DFT results

| Crystal | Space group | Method | Bulk modulus [GPa] |
|---|---|---|---|
| LiBiTe2 | R-3m | DFT (PBE) | 30 |